Calculated properties

1. LaCuBi2 (P4/nmm): DFT (PBEsol) formation energy -0.58 eV per atom
2. TiCuAl2 (P4/mmm): PBEsol+DMFT largest lasting moment of a d shell in the paramagnet 0.176 μB, largest instantaneous moment of a d shell 1.675 μB, mass enhancement of the quasiparticles 1.143
3. Ir2ZnGe (Fm-3m): DFT (r2SCAN) volume 13.8 Å³ per atom
4. Al4P2AsSb (Pmm2): PET-MAD-S 1.6+D3(BJ) (machine-learned potential) formation energy -0.51 eV per atom
5. Y6P3TeS2 (C2/m): PET-OMAD-S (machine-learned potential) shear modulus (Hill average) 52.12 GPa, Young's modulus (Hill average) 130.5 GPa, highest zone-centre vibration of the computed cell 357.1 cm⁻¹, energy of mixing from Y2PTe and Y2PS in the R-3m structure 30.98 meV/atom, Poisson's ratio (Hill average) 0.252, longitudinal speed of sound in a polycrystal 5.586 km/s
6. Ba3P2O2Se6 (P-3m1): MACE-MPA-0+D3(BJ) (machine-learned potential) (remark: without LO-TO splitting) highest zone-center phonon 1012 cm⁻¹
7. CuSnBi (F-43m), P = 3 GPa: DFT (r2SCAN) lowest optical phonon at the zone centre (negative if imaginary) 85.69 cm⁻¹
8. Hf2Mo3Cr (R-3m): HSEsol+SOC density of states within about 0.4 eV of the Fermi level 0.432 states/eV per atom
9. ZrTiPt (I4mm): PET-OMat-S (machine-learned potential) bulk modulus 143 GPa
10. ordered Ag2SnSe0.5S1.5Te (P1): hybrid DFT (HSE06) hole mass (harmonic mean over directions) 0.295 m_e, energy of mixing from Ag2SnSe2Te and Ag2SnS2Te in the Cmc21 structure 0.180 meV/atom
11. ordered Mo0.25W0.75S3 (P4): DFT (LDA) (remark: doubtful: it includes the strain energy of another functional's geometry) energy of mixing from WS3 and MoS3 in the P4/ncc structure -0.117 meV/atom
12. Ge3SeTe2 (P3m1): DFT (LDA) shear modulus (Hill average) 33.95 GPa, Young's modulus (Hill average) 82.56 GPa, elastic constant C11 115.1 GPa, elastic constant C12 24.70 GPa, elastic constant C13 28.84 GPa
13. AcScTeO6 (P312), -1% uniaxial strain parallel to [0001]: PBEsol+D3(BJ) lowest optical phonon at the zone centre (negative if imaginary) 76.87 cm⁻¹
14. TaAu (P4/nmm), +2.4% uniaxial strain along [100]: DFT (r2SCAN) (remark: without LO-TO splitting) highest zone-center phonon 182 cm⁻¹
15. Pt2B (Pnnm): PET-OMAD-S (machine-learned potential) lowest optical phonon at the zone centre (negative if imaginary) 64.45 cm⁻¹
16. ordered GaTe0.5S0.5 (R3m): PET-MAD-S 1.6 (machine-learned potential) (remark: doubtful: it relaxed to a cell whose proportions differ from the given one's by over 8%) bulk modulus 33 GPa
17. ordered Al0.375In0.625 (Amm2): PET-MAD-S 1.6 (machine-learned potential) formation energy 0.19 eV per atom
18. Mg2ZnBN3 (P6_3/mmc): GAM electron effective mass 0.24 electron masses
19. Rh2Ga2Ge (P-3m1): DFT (PBEsol) calculated band gap 0.00 eV
20. VCo3Al2 (P4/mmm), +2.4% [001] uniaxial strain, lateral dimensions fixed: hybrid DFT (HSE06) magnetic moment 0.48 μB per atom
21. indium(I) selenide (P-3m1), under biaxial strain of -1% in the (11-20) plane: optB86b-vdW density of states within about 0.2 eV of the Fermi level 0.300 states/eV per atom, mean Fermi velocity 8.253 10⁵ m/s, energy relative to the unstrained cell 1.169 meV/atom, mean in-plane stress, positive in tension -0.643 GPa
22. CoIr3Sb4S4 (R3): DFT (PBEsol) bulk modulus 152 GPa
23. Cd2Be2S3Se (Pmm2): DD-PBE0 calculated band gap 2.96 eV
24. ordered K0.5Rb0.5TlO (Cm): DFT (PBEsol) hole mass (harmonic mean over directions) 1.671 m_e, shear modulus (Hill average) 12.69 GPa, Young's modulus (Hill average) 32.09 GPa, Poisson's ratio (Hill average) 0.264, longitudinal speed of sound in a polycrystal 2.471 km/s